vdW-DF2 run on OH on Cl-precovered Cu(100) c(2×2) (0.5 ML Cl, fourfold hollow sites), molecular adsorption, coverage 0.99 nm⁻² finished: min. d(O–Cu), adsorbate O to surface Cu = 2.14 Å